When Cu3Au-type MnPt₃(111) surface (film 8.9 angstroms in thickness) is calculated with PW91 (remark: doubtful: it includes the strain energy of another functional's geometry), the surface formation energy is 1.74 J/m2.
We ran GGA-PBEsol on YScIn₂N₄(010) surface (space group Cm) (film 5.0 angstroms in thickness) and found that its surface formation energy is 2.21 J/m2.
When In₃AsSb₂(10-10) surface (space group P-3m1) (film 7.1 angstroms in thickness) is calculated with MACE-MPA-0 (machine-learned potential), the surface formation energy is 0.29 J/m2.
We ran LDA on WMo₂Si₆(001) surface (space group C222) (film 13.1 angstroms in thickness) and found that its surface formation energy is 2.27 J/m2.
We ran GGA-PBEsol on HfSiS(100) surface (space group P4/nmm) (film 5.3 angstroms in thickness) and found that its surface formation energy is 1.95 J/m2.
When the (110) face of stishovite (SiO₂) (film 9.0 angstroms in thickness) is calculated with r²SCAN, the surface formation energy is 1.51 J/m2. Experimentally, SiO2 (amorphous) has a mean surface energy of 0.259 J/m² (296 K, surface enthalpy, dried precipitated silica gel, heat of solution calorimetry).
We ran BLYP on the (11-20) surface of anti-CdCl2-type Cs2O (space group R-3m) (14.4 Å film) and found that its surface formation energy is 0.20 J/m2.
We ran PBE+D4 on the (010) surface of Na2LiN3O6 (space group Imm2) (10.3 Å film) (remark: doubtful: it includes the strain energy of another functional's geometry) and found that its surface formation energy is 0.25 J/m2.
When the (10-10) surface of TaN (space group P-62m) (12.0 Å film) is calculated with PET-OMAD-S (machine-learned potential), the surface formation energy is 2.49 J/m2.
When In₂AlNSb₂(100) surface (space group I-4m2) (film 4.1 angstroms in thickness) is calculated with PET-OMAD-S (machine-learned potential), the surface formation energy is 0.41 J/m2.
When PdAg₃(11-20) surface (space group P-6m2) (film 4.2 angstroms in thickness) is calculated with GGA-PBEsol, the surface formation energy is 1.38 J/m2.
We ran GGA-PBEsol on YScInN₃(110) surface (space group I4mm) (film 7.0 angstroms in thickness) and found that its surface formation energy is 1.01 J/m2.
When the (100) surface of In3P2As (space group Imm2) (4.2 Å film) is calculated with r²SCAN+D4 (remark: doubtful: it includes the strain energy of another functional's geometry), the surface formation energy is 0.63 J/m2.
When TaMoC₂(11-20) surface (space group P-6m2) (film 8.9 angstroms in thickness) is calculated with r²SCAN, the surface formation energy is 3.06 J/m2.
We ran r²SCAN on cubic SrCl₂(110) surface (film 7.3 angstroms in thickness) and found that its surface formation energy is 0.35 J/m2.
When ordered InP₀.₅As₀.₅(11-20) surface (space group P3m1) (film 8.4 angstroms in thickness) is calculated with r²SCAN+D3(BJ) (remark: doubtful: it includes the strain energy of another functional's geometry), the surface formation energy is 0.68 J/m2.
We ran GGA-PBE on WC-type NbN(11-20) surface (space group P-6m2) (film 8.9 angstroms in thickness) and found that its surface formation energy is 2.88 J/m2.
We ran LDA on the (110) surface of bct Sn (space group I4/mmm) (20.1 Å film) (remark: doubtful) and found that its surface formation energy is 0.53 J/m2. Measurements on Sn (I41/amd) find a mean surface energy of 0.673 J/m² (at melting point, in vacuum, zero creep).
We ran PBE+D4 on the (11-20) surface of wurtzite InN (space group P63mc) (7.0 Å film) (remark: doubtful: it includes the strain energy of another functional's geometry) and found that its surface formation energy is 1.65 J/m2.
We ran GGA-PBE on the (11-20) surface of Hg2ZnS2Se (space group P3m1) (4.2 Å film) and found that its surface formation energy is 0.10 J/m2.
When Cd₃ZnS₂Se₂(010) surface (space group Cm) (film 10.3 angstroms in thickness) is calculated with PET-OMAD-S (machine-learned potential), the surface formation energy is 0.34 J/m2.
When MoP₂(010) surface (space group Cmc2₁) (film 22.3 angstroms in thickness) is calculated with MACE-MPA-0 (machine-learned potential), the surface formation energy is 1.28 J/m2.
We ran PBE+D3(BJ) on the (100) surface of rutile SnO2 (space group P42/mnm) (12.0 Å film) (remark: doubtful: it includes the strain energy of another functional's geometry) and found that its surface formation energy is 1.42 J/m2.
When TaVO₅(100) surface (space group Pmn2₁) (film 9.4 angstroms in thickness) is calculated with PET-OMAD-S (machine-learned potential), the surface formation energy is 0.63 J/m2.